Simulation summary

Task: estimate the PW6B95-D3(BJ)//ωB97X-D3(BJ) result for the gas-phase reaction CoCp(CO) + SiH3OH → CoH(OSiH3)Cp(CO) (second reactant: a molecular model of a lone silanol, in its smallest model; surface modeled: silica) (remark: not checked against measurements).
Answer: reaction enthalpy at 298 K 36.8 kJ/mol

Q: What does PBE0-D3(BJ) on r2SCAN+rVV10 geometries give for the reaction Si-H + H2O → Si-OH + H2 of one molecule with one Si-H bond in hydrogenated amorphous silicon carbonitride (SiCN:H) with 39% H (modelled as Si36N22C28H54) (at one 1.49 Å bond picked for a low transition state, with the attacked Si bonded to 1 H, 2 N and 1 C, and the leaving H to 1 Si) (remark: the glass is a bond-switching model)?
A: The theoretical gap of the cell at Γ (before the molecule comes) is 5.49 eV, the theoretical gap of the cell at Γ (with the molecule beside it, before it reacts) is 5.42 eV, the theoretical gap of the cell at Γ (at the transition state) is 4.61 eV and the theoretical gap of the cell at Γ (in the product) is 5.57 eV.

Task: estimate the r2SCAN + Landauer transport result for the asymmetric 48.2° grain boundary (5 -7 1)/(-1 -1 1) (Σ15) in bcc Mo (remark: this method missed its lab check).
Answer: specific resistance 0.969 fΩ m², mean electron reflection probability (incident from the (5 -7 1) grain) 53.2 %, mean electron reflection probability (incident from the (-1 -1 1) grain) 54.1 % and Landauer conductance per area 0.5539 ×10¹⁵ S/m²

Task: estimate the r2SCAN result for an O atom (bonded to 1 In, 1 Ga and 2 Zn; 4.00 Å from the defect) at interstitial H (charge +1; as a hydroxyl; nearest metals Zn at 2.4 Å, In at 2.6 Å, In at 2.7 Å, Zn at 2.9 Å and Zn at 3.0 Å) in a-InGaZnO$_{4}$ model prepared by cooling at 3 K/ps (remark: such values missed their lab check; a learned potential made the glass).
Answer: quadrupole coupling C_Q of ¹⁷O -2.92 MHz and field-gradient asymmetry η 0.47

Q: What does optB88-vdW//r2SCAN+rVV10 give for the reaction Ru(tmm)(CO)3 → C7H5O3Ru* + H* (by C-H scission; Ru(tmm)(CO)3 = tricarbonyl(trimethylenemethane)ruthenium) at a full inhibitor layer of aniline (bound by aniline → C6H6N* + ½ H2; 2.0 per nm²), less one molecule per cell, on clean (110) facet of W (in-plane cell area 1.48 nm²) (remark: not checked against measurements)?
A: The transition-state energy (relative to the separated reactants) is -4.79 eV, the activation barrier (from the adsorbed state) is 0.40 eV, the shift of the transition-state energy by the inhibitor (inhibited less uninhibited surface, each at its best site) is -0.21 eV and the reaction energy (from the separated reactants to the adsorbed products) is -5.78 eV.

Q: What does ωB97M-V//ωB97X-D3(BJ) give for the gas-phase dissociative electron attachment e⁻ + Si(OH)(OEt)3 → Si(OH)(OEt)2⁻ + OEt (remark: not checked against measurements; a structure keeps a stray imaginary mode)?
A: The thermochemical threshold energy at 0 K is 3.78 eV.

Task: estimate the r2SCAN+rVV10 result for the reaction GaMe3 → GaMe2* + Me* (dissociative adsorption) on bare Si(100), with buckled dimers (p(2×2)) (A$_{cell}$ = 1.18 nm²) (remark: its k-points omit Γ, so the gap may be too wide).
Answer: highest occupied level of the slab (before the step, relative to vacuum) -5.34 eV and lowest unoccupied level of the slab (before the step, relative to vacuum) -4.90 eV

Q: What does rev-vdW-DF2 give for atomic Ni adsorbed on Al/Ni-terminated NiAl(110) precovered with 4.3 CN per nm² (slab cell with a surface area of 0.94 nm²) (remark: the search may have missed a lower arrangement of the layer)?
A: The shortest bond from adsorbate Ni to surface Al is 2.37 Å and the shortest bond from adsorbate Ni to surface Ni is 2.76 Å.

Task: estimate the B2GP-PLYP-D3(BJ)//ωB97X-D3(BJ) result for gaseous TiCl4(AsH3) (name: (arsine)tetrachlorotitanium) (remark: not checked against measurements).
Answer: vertical ionization energy 9.95 eV, adiabatic ionization energy 9.28 eV, vertical electron affinity 2.11 eV, adiabatic electron affinity 2.61 eV and anion vertical detachment energy 2.94 eV

Q: What does LC-ωPBE-D3(BJ)/SMD//B3LYP-D4 give for the Ge-Ge bond-breaking attack of OH⁻(aq) on the Ge(GeH$_{3}$)(OH)$_{2}$-GeH$_{3}$ cluster model of germanium (3 additional explicit water molecules, 1 M etchant, associative mechanism) (remark: this method missed its lab check)?
A: The Gibbs energy of the product complex relative to the separated reactants (25 °C) is 3.2 kJ/mol.

Q: What does HSE06 + Boltzmann transport with a constant mean free path give for ReTiSi (P$\bar{6}$2m) (r²SCAN geometry) (remark: the same calculation in r2SCAN missed its lab check; so anisotropic that a polycrystal's value can lie far from the mean)?
A: The ordinary weak-field Hall coefficient at 295 K (negative if electron-like) (field along a) is 11.6 ×10⁻¹⁰ m³/C, the ordinary weak-field Hall coefficient at 295 K (negative if electron-like) (field along c) is 11.2 ×10⁻¹⁰ m³/C and the ordinary weak-field Hall coefficient at 295 K (negative if electron-like) (averaged over directions) is 11.4 ×10⁻¹⁰ m³/C.

Task: estimate the HSE06 on r2SCAN geometries result for Si$_{3}$Ge (space group P-4m2) with 12.5% of the Ge atoms replaced by Te (1.5×10²¹ cm⁻³) (ordered alloy, neutral dopants in a periodic supercell, undoped r2SCAN lattice parameters, without SOC) (remark: this method missed its lab check).
Answer: optical effective mass along c (undoped host with as many electrons in rigid bands) 0.479 m_e and optical effective mass perpendicular to c (undoped host with as many electrons in rigid bands) 0.414 m_e

Task: estimate the LC-ωPBE-D3(BJ)/SMD//B3LYP-D4 result for the tin-oxo resist model compound Sn(OH)$_{3}$-OSn(OH)$_{2}$CH$_{3}$ undergoing Sn–O cleavage by H$_{3}$PO$_{4}$ in aqueous medium (microsolvated by 3 additional H2O, etchant at 1 M, associative route (new group binds the metal first), not the lowest identified) (remark: this method missed its lab check; rough, as a constrained structure stands in for a saddle; the metal has fewer neighbors than in many solids, so may react far more easily than its film; the metal may hold too few waters; ωB97M-V's barriers on metals are below measured ones; forms with a further bridge, which can be much lower, were left out).
Answer: Gibbs energy barrier at 25 °C (largest rise from the reactants or any minimum reached first) 50.7 kJ/mol

Q: What does transition-state theory on optB88-vdW//r2SCAN+rVV10 give for the reaction SiH3Me → SiH2Me* + H* (SiH3Me = methylsilane) on Ge(100)-(2×1), with one H on each dimer atom (1.28 nm² cell, gas at 10 Pa) (remark: r2SCAN+rVV10 missed its lab check on sticking probabilities; the product can fall back, so it assumes a further step that takes 1 s; with estimated vibrations)?
A: The log10 of the net rate per site in s⁻¹, ignoring competing reactions (150 °C) is -13.9, the log10 of the net rate per site in s⁻¹, ignoring competing reactions (250 °C) is -10.9, the log10 of the net rate per site in s⁻¹, ignoring competing reactions (350 °C) is -9.7 and the log10 of the net rate per site in s⁻¹, ignoring competing reactions (450 °C) is -9.9.

Q: What does r2SCAN+rVV10//rev-vdW-DF2 give for the bond scission of adsorbed CF$_{2}$C(O)CCO that gives CFC(O)CCO* and F* on copper (111) (remark: the same calculation in rev-vdW-DF2 missed its lab check)?
A: The activation barrier from the adsorbed reactant is 0.51 eV.

Task: estimate the r2SCAN+rVV10 result for an unsupported (110) slab of rutile TiO$_{2}$ (space group P42/mnm) containing 4 cation layers (+2% equibiaxial strain, adsorbate-free) (remark: not checked against measurements; the k-mesh can miss a band edge).
Answer: electron affinity (from the bulk band edge, mean of both faces) 5.08 eV